First-principles data

Within r2SCAN, Ti2NiAl3 (R-3m) is found to have a cell volume per atom of 14.7 Å^3/atom.